DFT results

Q: What does r2SCAN+D3(BJ)-ATM give for BaTiAs2O8 (space group C2/m) (remark: without LO-TO splitting)?
A: The highest Γ-point phonon frequency is 947 1/cm.

Q: What does DFT (r2SCAN) give for Cd₄HgS₄Te (space group Imm2) (under biaxial strain of +1% in the (001) plane) (remark: without LO-TO splitting)?
A: The highest Γ-point phonon frequency is 267 1/cm.

Task: estimate the DFT (PBEsol) result for magnesium selenide (space group R3m) (uniaxial [11̄00] strain of +1.6%) (remark: without LO-TO splitting).
Answer: highest Γ-point phonon frequency 305 1/cm

Task: estimate the hybrid DFT (HSE06) result for HfTi₂Ru₃ (space group P4/mmm) (remark: without LO-TO splitting).
Answer: highest Γ-point phonon frequency 383 1/cm

Q: What does r2SCAN+D4 give for Ra3BaO4 (space group Cmmm) (remark: without LO-TO splitting)?
A: The highest Γ-point phonon frequency is 383 1/cm.

Task: estimate the PET-OMat-S (machine-learned potential) result for Co₄PtNi (space group P6/mmm) (P = 6 GPa) (remark: without LO-TO splitting).
Answer: highest Γ-point phonon frequency 296 1/cm

Task: estimate the DFT (PBEsol) result for CsKTe (space group F-43m) (remark: without LO-TO splitting).
Answer: highest Γ-point phonon frequency 85 1/cm

Task: estimate the DFT (r2SCAN) result for cobalt(II) telluride (space group P6₃/mmc) (remark: without LO-TO splitting).
Answer: highest Γ-point phonon frequency 226 1/cm

Q: What does HISS give for TaTi₂Mo₅ (space group I4/mmm) (remark: without LO-TO splitting)?
A: The highest Γ-point phonon frequency is 309 1/cm.

Q: What does SevenNet-0 (machine-learned potential) give for HfNiBi (space group F4̄3m) (+3% biaxial strain in (110), no Poisson relaxation) (remark: without LO-TO splitting)?
A: The highest Γ-point phonon frequency is 157 1/cm.

Q: What does DFT (PBEsol) give for Ta2O5 (space group Pmmn) (at 20 GPa) (remark: without LO-TO splitting)?
A: The highest Γ-point phonon frequency is 1128 1/cm.

Task: estimate the DFT (PBEsol) result for Mg₄SSe₃ (space group R3m) (remark: without LO-TO splitting).
Answer: highest Γ-point phonon frequency 364 1/cm

Q: What does hybrid DFT (HSE06) give for half-Heusler TiIrAs (P = 4 GPa) (remark: without LO-TO splitting)?
A: The highest Γ-point phonon frequency is 273 1/cm.

Task: estimate the DFT (PBEsol) result for L10 NbIr (under biaxial strain of +1.6% in the (110) plane) (remark: without LO-TO splitting).
Answer: highest Γ-point phonon frequency 202 1/cm

Q: What does DFT (PBEsol) give for YNbN₂ (space group R3̄m) (remark: without LO-TO splitting)?
A: The highest Γ-point phonon frequency is 540 1/cm.

Q: What does DFT (PBEsol) give for LuCuOS (space group P4/nmm) (at 5 GPa) (remark: without LO-TO splitting)?
A: The highest Γ-point phonon frequency is 592 1/cm.

Q: What does rVV10 give for TiMoS3Te (space group P3m1) (at 4 GPa) (remark: without LO-TO splitting)?
A: The highest Γ-point phonon frequency is 435 1/cm.

Task: estimate the DFT (r2SCAN) result for Hg₂Cd₃S₄Se (space group R3m) (under biaxial strain of +2% in the (0001) plane) (remark: without LO-TO splitting).
Answer: highest Γ-point phonon frequency 282 1/cm

Task: estimate the MACE-MPA-0+D3(BJ) (machine-learned potential) result for LiYSe2 (space group I41/amd) (remark: without LO-TO splitting).
Answer: highest Γ-point phonon frequency 204 1/cm

Q: What does PET-OMat-S (machine-learned potential) give for BaLa2Ag3 (space group P4/mmm) (remark: without LO-TO splitting)?
A: The highest Γ-point phonon frequency is 95 1/cm.

Task: estimate the PET-OMat-S (machine-learned potential) result for BaPt₂Cd (space group R3̄m) (remark: without LO-TO splitting).
Answer: highest Γ-point phonon frequency 178 1/cm

Task: estimate the DFT (PBEsol) result for MnNi₃Ga₂ (space group P3̄m1) (under biaxial strain of -0.75% in the (0001) plane) (remark: without LO-TO splitting).
Answer: highest Γ-point phonon frequency 261 1/cm

Task: estimate the vdW-DF2 result for tin diselenide (space group I4̄2d) (uniaxial [110] strain of -3%) (remark: doubtful: it relaxed to a cell whose proportions differ from the given one's by over 8%; without LO-TO splitting).
Answer: highest Γ-point phonon frequency 206 1/cm

Task: estimate the DFT (PBEsol) result for Cd₆S₄SeTe (space group P3m1) (remark: without LO-TO splitting).
Answer: highest Γ-point phonon frequency 288 1/cm

Q: What does MACE-MPA-0 (machine-learned potential) give for Hf2NiGa (space group P4/mmm) (remark: without LO-TO splitting)?
A: The highest Γ-point phonon frequency is 164 1/cm.

Q: What does PET-MAD-S 1.6 (machine-learned potential) give for LaRuAs₂ (space group R3̄m) (remark: without LO-TO splitting)?
A: The highest Γ-point phonon frequency is 191 1/cm.

Q: What does PET-MAD-S 1.6 (machine-learned potential) give for Hg₂MgSTe₂ (space group Cm) (remark: without LO-TO splitting)?
A: The highest Γ-point phonon frequency is 326 1/cm.

Task: estimate the DFT (r2SCAN) result for RhNi₂Mg₃ (space group P4/mmm) (remark: without LO-TO splitting).
Answer: highest Γ-point phonon frequency 331 1/cm

Q: What does rVV10 give for InGa₇Se₆S₂ (space group P3m1) (remark: without LO-TO splitting)?
A: The highest Γ-point phonon frequency is 303 1/cm.

Q: What does rVV10 give for Zr3S2Se2Te2 (space group P3m1) (remark: without LO-TO splitting)?
A: The highest Γ-point phonon frequency is 286 1/cm.

Task: estimate the PET-OMat-S (machine-learned potential) result for Ag₂CdSnSe₄ (space group I4̄2m) (remark: without LO-TO splitting).
Answer: highest Γ-point phonon frequency 210 1/cm

Q: What does DFT (r2SCAN) give for YScF₆ (space group Fm3̄m) (remark: without LO-TO splitting)?
A: The highest Γ-point phonon frequency is 618 1/cm.